Simulation summary

Task: estimate the ωB97X-D3(BJ) result for gaseous TaS (name: tantalum monosulfide) (remark: a ground state's spin is unsure).
Answer: Ta–S distance 2.099 angstrom